First-principles data

We ran DFT-PBEsol on grain boundary diffusion of Si along the Σ5 (310)[001] symmetric tilt grain boundary in fcc Cu (remark: the same calculation in r2SCAN missed its lab check) and found that its segregation energy relative to the most stable site in bulk Cu (negative = favourable) is -0.34 eV.